## orthorhombic Ba₄Zn₃In (Pmm2, No. 25)
r2SCAN meta-GGA results
Ba 5d projected DOS at the Fermi level (states/eV per Ba atom): 0.95
Zn 3d projected DOS at the Fermi level (states/eV per Zn atom): 0.006
In 5s projected DOS at the Fermi level (states/eV per In atom): 0.014
In 5p projected DOS at the Fermi level (states/eV per In atom): 0.49

## LuRu (Pm-3m)
r2SCAN meta-GGA results
Lu 5d projected DOS at the Fermi level (states/eV per Lu atom): 0.42
Lu 4f projected DOS at the Fermi level (states/eV per Lu atom): 0.018
Ru 4d projected DOS at the Fermi level (states/eV per Ru atom): 0.93